First-principles data

low-density a-InGaZnO4 (ρ = 4.75 g/cm³), In atom (bonded to 5 O; 2.51 Å from the defect) at interstitial H (charge -1; as a hydroxyl; nearest metals Ga at 2.4 Å, In at 2.5 Å, Zn at 2.7 Å, In at 2.9 Å and In at 3.0 Å) by HSE06 on r²SCAN geometries (remark: such values missed their lab check, which had only other elements; a learned potential made the glass; metals trap two of the electrons, and in HSE06 such forms are almost never as stable as charge +1) -> quadrupole coupling C_Q of ¹¹⁵In -181 MHz